Calculated properties

Compound, Space group, Case, Method, True axial stress σ_t under 1% tensile strain [GPa], True axial stress σ_t under 2.5% tensile strain [GPa], True axial stress σ_t under 5% tensile strain [GPa], True axial stress σ_t under 6.2% tensile strain [GPa], True axial stress σ_t under 7% tensile strain [GPa], True axial stress σ_t under 7.5% tensile strain [GPa]
Cu, Fm-3m, "ordered alloy with Si substituting for 1 of 16 Cu atoms, Cu15Si, no net charge, symmetry Im-3m, stretched along [110], other stresses zero", GGA-PBEsol, 1.43, 3.15, 4.84, 5.18, 5.24, 5.21